With r²SCAN, we obtain for chalcopyrite GaLiTe2 [I-42d, #122] a r2SCAN high-frequency relative permittivity of 6.63.
With r²SCAN, we obtain for Li2HgSiO4 [I-42m] a r2SCAN high-frequency relative permittivity of 3.68.
With r²SCAN, we obtain for Hf2La2O7 pyrochlore a r2SCAN high-frequency relative permittivity of 4.30.
Calculations on O6Sn3W [R-3, #148] with r²SCAN yield a r2SCAN high-frequency relative permittivity of 9.63.
With r²SCAN, we obtain for dolomite-type B2BaO6Ti a r2SCAN high-frequency relative permittivity of 3.82.
With r²SCAN, we obtain for AgAl2CuTe4 [I-4, #82] a r2SCAN high-frequency relative permittivity of 8.16.
Calculations on CaO8Te3 [P42/m, #84] with r²SCAN yield a r2SCAN high-frequency relative permittivity of 4.78.
With r²SCAN, we obtain for BaSe3 [P-421m, #113] a r2SCAN high-frequency relative permittivity of 7.25.
Calculations on Ga2TeSe [P-6m2] with r²SCAN yield a r2SCAN high-frequency relative permittivity of 8.08.
With r²SCAN, we obtain for GaTe2Y [P21/m, #11] a r2SCAN high-frequency relative permittivity of 15.95.
Calculations on LaSbO4 [P21/c] with r²SCAN yield a r2SCAN high-frequency relative permittivity of 4.19.
With r²SCAN, we obtain for Li5AsS4Br2 [Amm2] a r2SCAN high-frequency relative permittivity of 3.96.
Calculations on Ag3NaO2 [Ibam, #72] with r²SCAN yield a r2SCAN high-frequency relative permittivity of 6.05.
With r²SCAN, we obtain for AsCaHO5Zn [P212121, #19] a r2SCAN high-frequency relative permittivity of 3.25.
Calculations on AlCNSi [P3m1, #156] with r²SCAN yield a r2SCAN high-frequency relative permittivity of 5.36.
With r²SCAN, we obtain for Ag2ZnSiO4 [Pc] a r2SCAN high-frequency relative permittivity of 4.04.